Calculated properties

When a surface Mo atom (bonded to 2 O and 10 Mo, and to Zn of the adsorbate; 1.1 Å below the adsorbate-free surface's top heavy atom) beside reacted ZnEt2 (split into C2H5Zn (on Mo) and C2H5 (on Mo)) on Mo(110), with half a layer of O in threefold hollows (2×1) (coverage 0.89 per nm²) is calculated with r2SCAN on r2SCAN+rVV10 geometries (remark: other products may be lower), the Bader charge on Mo in the ground state is 0.59 e and the Bader charge of Mo with the core hole (hole charge included) is 0.12 e.
We ran LAK + Boltzmann transport with a constant mean free path on LaMgGa (P6̄2m) (after r2SCAN structural relaxation) (remark: the same calculation in r2SCAN missed its lab check; so anisotropic that a polycrystal's value can lie far from the mean) and found that its single-band carrier concentration at 295 K from the absolute value of the mean RH is 0.227 ×10²² cm⁻³ and its μH/λ at 295 K (mean free path λ in nm) is 1.92 cm²/Vs.
We ran DFT (PBEsol) on the band of the scissor of NH2 bonded to Si (4 modes per cell) on (NH₂ + H)/Si(100)-(2×1) with one pair on every dimer and all pairs oriented alike along the row (1.2 nm² surface cell) (remark: not checked against measurements) and found that its IIR per cell (E ⊥ surface) is 42 km/mol.
When one impact of a neutral 25 eV He atom on pristine monoclinic HfO₂(1̄11) (incident along the normal, aimed at a point 0.1 Å from the highest Hf atom, on a line that passes 1.69 Å from O at the top and 0.10 Å from Hf 0.9 Å below the top, slab at 0 K, at the moment of the greatest force on the projectile) is calculated with r2SCAN+rVV10 on r2SCAN geometries (remark: not checked against measurements; one trajectory, not a mean), the potential energy change ΔE_pot from the resting slab and far-off projectile is 24.43 eV.
When an H atom (neighbours Zn at 1.61 Å (which has 4 O), Zn at 1.77 Å (4 O); nearest O at 2.41 and 2.44 Å) at interstitial H (charge -1; as H on metal; nearest metals Zn at 1.6 Å, Zn at 1.8 Å, In at 2.7 Å, In at 2.7 Å and Zn at 3.2 Å) in a-InGaZnO₄ is calculated with HSE06 on r2SCAN geometries (remark: such values missed their lab check, which had only other elements; a learned potential made the glass; usually not the lowest form at this charge; includes a lasting rearrangement of the glass), the ²H quadrupole coupling constant C_Q is 0.065 MHz and the EFG tensor asymmetry is 0.33.
When Cu on In's site in zinc-blende InP (F-43m) (in its lowest form at each charge) is calculated with hybrid DFT (HSE06), the ε(-1/-2) − E_VBM at ΔV/V = -1.5% (hydrostatic) is 0.671 eV, the ε(-1/-2) − E_VBM at ΔV/V = +1.5% (hydrostatic) is 0.662 eV, the (-1/-2) transition level above the valence band maximum under -2% biaxial (001) in-plane strain, for the lowest-energy orientation is 0.660 eV, the (-1/-2) transition level above the valence band maximum under +2% biaxial (001) in-plane strain, for the lowest-energy orientation is 0.640 eV, the thermodynamic transition level (-1/-2) relative to the valence band maximum, uniaxial stress along [110] giving -1% strain, energetically preferred orientation is 0.654 eV and the thermodynamic transition level (-1/-2) relative to the valence band maximum, uniaxial stress along [110] giving +1% strain, energetically preferred orientation is 0.661 eV.
When a Zn atom (bonded to 4 O at 1.94 to 2.13 Å) in amorphous gallium zinc oxide with an atomic Ga:Zn ratio of 1:2 (non-defective cell, melt-quench realization 2) is calculated with r2SCAN with semicore states (remark: such values missed their lab check; a learned potential made the glass), the ⁶⁷Zn NMR quadrupolar coupling parameter C_Q is 32.8 MHz.
When a surface O atom (bonded to Si, and to C of the adsorbate; 1.9 Å below the adsorbate-free surface's top heavy atom) beside reacted hexafluorobutadiene (inserted into a surface Si-O bond) on dried amorphous SiO₂ substrate with exposed, strained silicon sites and 1.4 × 10¹⁴ free OH groups per cm² (at a coverage of 0.69/nm²) is calculated with HSE06 ΔSCF on r2SCAN+rVV10 geometries (remark: its lab check passed, but had no case like this; one small patch, and a learned potential made the glass; the surface is metastable, as it has a lower form; other products may be lower), the BE(O 1s) relative to E_vac of the surface prior to adsorption (single-line experimental calibration) is 539.15 eV and the O 1s binding energy shift relative to the substrate peak is 0.99 eV.